Cs3Zn2W2Cl13 (space group Cm) was studied in r2SCAN+U+rVV10, where its calculated smallest valence-to-conduction band separation at the same k-point equals 3.96 eV.